Simulation summary

crystal  symmetry  theory  remark  result
YCoGe2  Cmcm, orthorhombic  DFT-r2SCAN  not checked against measurements  total EPC strength λ 0.403; a-axis transport EPC constant 0.386; b-axis transport EPC constant 0.409; transport electron-phonon coupling constant λ_tr along c 0.402; logarithmic mean phonon energy, ω_log 14.8 meV
Ni2AuSn4  R-3m  RPBE  not checked against measurements  total EPC strength λ 0.342; a-axis transport EPC constant 0.338; transport electron-phonon coupling constant λ_tr along c 0.345; logarithmic mean phonon energy, ω_log 10.8 meV
YCoSi2  Cmcm  DFT-PBEsol  not checked against measurements  total EPC strength λ 0.466; a-axis transport EPC constant 0.461; b-axis transport EPC constant 0.506; transport electron-phonon coupling constant λ_tr along c 0.463; logarithmic mean phonon energy, ω_log 19.3 meV